Simulation summary

Task: estimate the SevenNet-0 (machine-learned potential) result for rhombohedral CsF$_{6}$Pb$_{2}$Tl (space group R3).
Answer: Voigt–Reuss–Hill shear modulus 9.59 GPa, VRH Young's modulus 25.86 GPa, elastic stiffness constant C$_{11}$ 45.32 GPa, elastic stiffness constant C$_{12}$ 29.29 GPa, elastic stiffness constant C$_{13}$ 21.25 GPa and elastic stiffness constant C$_{33}$ 30.70 GPa

Q: What does SevenNet-l3i5 (machine-learned potential) give for tetragonal Co$_{4}$Fe$_{5}$Pt (space group P4/mmm)?
A: The Voigt–Reuss–Hill shear modulus is 83.88 GPa, the VRH Young's modulus is 222.2 GPa, the elastic stiffness constant C$_{11}$ is 286.8 GPa, the elastic stiffness constant C$_{12}$ is 139.3 GPa, the elastic stiffness constant C$_{13}$ is 193.8 GPa and the elastic stiffness constant C$_{33}$ is 284.4 GPa.